First-principles data

We ran r²SCAN on AlGaSb2O8 [P2] (+1% biaxial strain in the (001) plane) and found that its lattice constant a is 4.547 Å, its lattice constant b is 5.560 Å, its lattice constant c is 4.944 Å, its density is 6.221 g/cm³, its mean distance to the nearest neighbour is 1.938 Å and its shortest distance from O to its first shell of neighbours is 1.889 Å.